DFT results

* gaseous WCl5(OH)⁻, doublet, anion of: pentachloro(hydroxo)tungsten: ωB97X-D3(BJ) shortest W-Cl distance (center to ligand) 2.318 Å, longest W-Cl distance (center to ligand) 2.417 Å, W-O distance 1.860 Å, smallest Cl-W-Cl angle 86 degrees, largest Cl-W-Cl angle 176 degrees, smallest Cl-W-O angle 82 degrees